Computed values

MnNi₇ (Fm3̄m), O interstitial defect
functional: r²SCAN
binding energy of one added O atom: 0.06 eV
volume that one added O atom takes up: 10.1 Å³
change of the cell's net moment with one O atom added: 1.09 μB

IrGe₂ (Fm3̄m)
functional: r²SCAN
formation energy: -0.21 eV/atom

LaNiGe2 (Cmcm), (111) surface, no spin
functional: r²SCAN
work function: 3.85 eV

Li₂BaBi₂ (I4/mmm)
functional: HSEsol
density: 6.74 g/cm³
energy above competing phases: 15 meV/atom